Simulation summary

[MS-PBEl] Hf5S2Se6Te2 (P3m1, No. 156): density of states within about 0.4 eV of the Fermi level = 0.193 states/eV per atom
[r²SCAN] In3Se2S2 (C2/m, No. 12), (010) surface plane, 5.8 Å film: density of states within about 0.2 eV of the Fermi level = 0.273 states/eV per atom
[optB88-vdW] Cu3AlS4 (I-42m): density of states within about 0.4 eV of the Fermi level = 0.623 states/eV per atom
[TASK] ordered Sr0.5Ca0.5Bi3 (P4/mmm, No. 123), Cd substitutional on Bi (next to 8 Bi and 4 Sr), 1 in 24 (remark: doubtful): density of states within about 0.4 eV of the Fermi level = 0.463 states/eV per atom
[r²SCAN] IrCo4Ni2 (R3m, No. 160), (11-20) surface plane, 3.8 Å film: net moment = 1.41 μB/atom
[PBEsol] Pt3AuZn2 (P4/mmm, No. 123), neutral O interstitial, 24-atom cell, from the pure elements: defect formation energy = 2.22 eV
[PBEsol] FeNi6 (R-3): energy of formation = -0.04 eV/atom
[rVV10] CoPt3Ni4 (P4/mmm, No. 123) (remark: doubtful: it includes the strain energy of another functional's geometry): energy of formation = -0.01 eV/atom
[HSE06] In3Al2N2P3 (Imm2, No. 44), (010) surface plane, 5.8 Å film: ionization energy = 5.14 eV
[PBEsol] Pt4Pd3Sb (I4/mmm, No. 139), (100) surface plane, 7.9 Å film: work function = 5.20 eV
[revTPSS] cadmium diarsenide (I4_122, No. 98), Au substitutional on Cd, 1 in 8: computed gap between filled and empty levels = 0.000 eV
[PBEsol] Fe2Pd3Ni (C2/m, No. 12), (100) surface plane, 3.9 Å film: surface energy = 2.11 J/m2
[r2SCAN+rVV10] GeBrAt (P3m1, No. 156), Se substitutional on At, 1 in 9: lattice constant a = 4.117 Å, lattice constant c = 6.653 Å, mean distance from the doped site to its 3 nearest neighbours = 2.562 Å, change in volume per atom = -3.141 %
[PBEsol+DMFT] BaMnRhP2 (I-4m2, No. 119), (100) surface plane, 5.9 Å film: largest lasting moment of a d shell in the paramagnet = 3.019 μB, largest instantaneous moment of a d shell = 3.261 μB
[PBEsol+DMFT] Co3N (P6322): largest lasting moment of a d shell in the paramagnet = 0.569 μB, largest instantaneous moment of a d shell = 1.575 μB
[optB88-vdW] ordered Hf1.5Zr0.5Pd (P4mm, No. 99), (110) surface plane, 6.9 Å film: density of states within about 0.2 eV of the Fermi level = 1.294 states/eV per atom
[r2SCAN+rVV10] Y3Al (Pm-3m), (111) surface, 8.2 Å film: density of states within about 0.2 eV of the Fermi level = 1.141 states/eV per atom
[HISS] AlW4 (I4/m, No. 87): volume = 15.5 Å³/atom
[GAM] Hf2Au3 (I4/mmm, No. 139): density of states within about 0.2 eV of the Fermi level = 0.843 states/eV per atom
[PBEsol] Zr2Ti4CrN7 (I4/mmm, No. 139), vanadium substitutional on Ti (site 2 of 2), 5% V (remark: not the ground state; doubtful): density of states within about 0.4 eV of the Fermi level = 0.419 states/eV per atom, spin polarisation near the Fermi level = -0.78 %, net spin moment of the cell = 10.15 μB, largest spin moment on one atom = 2.082 μB
[PET-MAD-S 1.6 (machine-learned potential)] Pt8Ge (I4/mmm, No. 139): energy of formation = -0.09 eV/atom
[Stillinger-Weber (force field)] ZnSe (Cmc21): bulk modulus = 63 GPa; vs expt.: ZnSe (zincblende, F-43m): bulk modulus = 62 GPa (ultrasonic)
[HSE06] InGa2N3 (Pmn21), Cd substituting for In, 1 in 4: computed gap between filled and empty levels = 0.000 eV
[rVV10] Mg2MnI6 (P-31m, No. 162): net moment = 0.56 μB/atom
[r²SCAN] Sn4GeSi3 (Amm2), P substituting for Ge, 1 in 4: lattice constant a = 4.301 Å, lattice constant b = 8.481 Å, lattice constant c = 12.03 Å, mean distance from the doped site to its 4 nearest neighbours = 2.603 Å, change in volume per atom = -0.184 %
[rVV10] BiSb5S2Te7 (P1, No. 1), Ge substitutional on Sb (site 2 of 5), 1 in 10: lattice constant a = 4.291 Å, lattice constant b = 10.39 Å, lattice constant c = 11.37 Å, mean distance from the doped site to its 6 nearest neighbours = 3.082 Å, change in volume per atom = -0.993 %
[PBEsol] TlSbSe2 (P1, No. 1), P substitutional on Se (site 1 of 8), 1 in 16: lattice constant a = 4.054 Å, lattice constant b = 8.929 Å, lattice constant c = 12.44 Å, mean distance from the doped site to its nearest neighbour = 2.536 Å, change in volume per atom = -1.660 %
[r²SCAN] HfCu4Zn4 (I4/mmm, No. 139), (100) surface plane, 8.4 Å film: work function = 4.55 eV
[PBEsol] Ti3VC2P2 (P3m1, No. 156): density of states within about 0.4 eV of the Fermi level = 0.457 states/eV per atom
[r²SCAN] Ni2Au3CuSn6 (P-31m), (11-20) surface, 10.7 Å film: work function = 4.47 eV
[r²SCAN] TaNb2C3 (P4/nmm, No. 129), (100) surface plane, 4.7 Å film: surface energy = 3.46 J/m2
[PBEsol] Cr3Mn4 (I4/mmm) (remark: without LO-TO splitting): top optical phonon = 316 cm-1